Calculations on Cd4SSe2Te (P3m1, trigonal) (+2% biaxial strain in the (0001) plane) with DFT-LDA yield a computed bandgap energy of 0.00 eV. Calculations on SiGe (Cm) (+1% biaxial strain in the (001) plane) with r²SCAN+rVV10 yield a computed lowest direct bandgap of 0.675 eV.